formula & symmetry & method & calculated band gap E$_{g}$ [eV] \\
\hline
NaLi2LaP2 & P-3m1 & HSE06 & 1.22 \\